DFT results

Q: What does BEEF-vdW give for the (001) facet of oP10-B$_{4}$Cr (8.5 Å thick film)?
A: The D(E) averaged from about 0.2 eV below to about 0.2 eV above E$_{F}$ is 0.269 states/eV per atom, the degree of spin polarisation around E$_{F}$ is -3.76 % and the largest local spin magnetic moment μ$_{spin}$ is 0.892 Bohr magnetons.

Task: estimate the HISS result for the (110) surface of Ni2AgCuIn8 (P422) (9.3 Å film) (remark: doubtful).
Answer: D(E) averaged from about 0.2 eV below to about 0.2 eV above E$_{F}$ 0.451 states/eV per atom